| compound | theory | remark | valence band maximum relative to the vacuum level [eV] | conduction band minimum relative to the vacuum level [eV] |
|---|---|---|---|---|
| monolayer 1T-PtS2 | HSE06+D3(BJ)//r2SCAN+rVV10 | a thin slab's edges, which may be those of its other face | -7.04 | -4.33 |